1. Mg₃GePo₄ (No. 221): r2SCAN meta-GGA bulk modulus 45 GPa
2. TlAgHg2Si2O2F12 (P1): HSEsol calculated least direct gap 1.96 eV, calculated band gap with spin-orbit coupling 1.83 eV, density 7.10 g/cm³, energy above competing phases 45 meV/atom
3. LiHfPtAl (F-43m), (310) surface: r2SCAN meta-GGA work function 3.80 eV
4. aluminium niobate (No. 13): r2SCAN meta-GGA formation energy -3.08 eV per atom